Simulation summary

tetragonal double perovskite TaHoBa2O6 by r2SCAN meta-GGA (remark: without LO-TO splitting) → highest-frequency Γ mode without LO–TO splitting 821 1/cm
MnLaSbO6 (space group No. 149) by r²SCAN+U (remark: without LO-TO splitting) → highest-frequency Γ mode without LO–TO splitting 691 1/cm